Computed values

Zr3Ta3In4 (Amm2) / PBE / ΔE_f: 0.1 eV atom⁻¹
NiMo (P4/mmm) / revPBE / ΔE_f: 0.0 eV atom⁻¹
ScAlAs2 (P3m1) / PET-OMat-S (machine-learned potential) / ΔE_f: -0.6 eV atom⁻¹
Ag4TiSe2S2 (P-42_1m) / LDA / ΔE_f: -0.4 eV atom⁻¹
HfSnSe4 (P-3m1) / rev-vdW-DF2 (remark: doubtful: it includes the strain energy of another functional's geometry) / ΔE_f: -0.8 eV atom⁻¹
Cd2Zn2S3Se (P3m1) / PET-OMat-S (machine-learned potential) / ΔE_f: -0.7 eV atom⁻¹
Na2ZnCoF7 (Ima2) / PBE+U / ΔE_f: -2.6 eV atom⁻¹
Co2PtSi6 (I4/mmm) / revPBE / ΔE_f: -0.4 eV atom⁻¹
SbInSe2Te (R3m) / optB88-vdW / ΔE_f: -0.3 eV atom⁻¹
Li2AgSn (Fm-3m) / r2SCAN / ΔE_f: -0.3 eV atom⁻¹
TaMnCoAl (F-43m) / r2SCAN (remark: doubtful: it includes the strain energy of another functional's geometry) / ΔE_f: -0.3 eV atom⁻¹
K2SeBr3I3 (R3m) / PBEsol / ΔE_f: -0.9 eV atom⁻¹
Hf5Nb2N7 (C2/m) / PET-OMAD-S (machine-learned potential) / ΔE_f: -1.7 eV atom⁻¹
Pb2SbI (P3m1) / PBEsol / ΔE_f: -0.2 eV atom⁻¹
W3TaGe2Si6 (C2/m) / SevenNet-l3i5 (machine-learned potential) / ΔE_f: -0.3 eV atom⁻¹
ZrCoSi4 (Amm2) / PBE (remark: doubtful: it includes the strain energy of another functional's geometry) / ΔE_f: -0.3 eV atom⁻¹
Ti2CdPb (Pmmm) / r²SCAN+rVV10 / ΔE_f: 0.0 eV atom⁻¹
HfS (P63mc) / revPBE / ΔE_f: -0.9 eV atom⁻¹
Ru5CuAl6 (Cmmm) / PBEsol / ΔE_f: -0.6 eV atom⁻¹
MnHg3OF6 (P6_3mc) / PBE+U / ΔE_f: -1.8 eV atom⁻¹
HfNbS4 (P-4m2) / MACE-MPA-0 (machine-learned potential) / ΔE_f: -1.0 eV atom⁻¹
RhCu (Pm-3m) / r2SCAN (remark: doubtful: it includes the strain energy of another functional's geometry) / ΔE_f: 0.1 eV atom⁻¹
Y2InGa3N6 (P31m) / PET-OMat-S (machine-learned potential) / ΔE_f: -0.6 eV atom⁻¹
HfTi5N6 (P-6m2) / PET-MAD-S 1.6 (machine-learned potential) / ΔE_f: -1.9 eV atom⁻¹
Sc2SeTe2 (R-3m) / r²SCAN+rVV10 (remark: doubtful: it includes the strain energy of another functional's geometry) / ΔE_f: -1.5 eV atom⁻¹
TaW2Cr2 (I4/mmm) / MACE-MPA-0 (machine-learned potential) / ΔE_f: 0.0 eV atom⁻¹
Pb4S3Se (R-3m) / PET-OMAD-S (machine-learned potential) / ΔE_f: -0.5 eV atom⁻¹
NiCu3Al3 (Cm) / PBE / ΔE_f: -0.3 eV atom⁻¹
Ge3Si3N8 (C2) / LAK (remark: doubtful: it includes the strain energy of another functional's geometry) / ΔE_f: -0.6 eV atom⁻¹
Cs4TlVP4 (I222) / r2SCAN (remark: doubtful: it includes the strain energy of another functional's geometry) / ΔE_f: -0.4 eV atom⁻¹
CsRb2CrO3 (P2_13) / PBE+U / ΔE_f: -1.7 eV atom⁻¹
VTiSSe3 (Pm) / PBE (remark: doubtful: it includes the strain energy of another functional's geometry) / ΔE_f: -1.0 eV atom⁻¹